First-principles data

CH₂CCH₂* + O* → CH₂CCH* + OH* on Mo(321) | RPBE//rev-vdW-DF2 (remark: not checked against measurements) | reaction energy at infinite separation of the adsorbed species -0.15 eV
surface reaction RuO₂_ads → RuO_ads + O_ads on single-crystal Ru(101̄1) | RPBE//rev-vdW-DF2 (remark: this method puts whole depositions too far uphill) | reaction energy at infinite separation of the adsorbed species -0.18 eV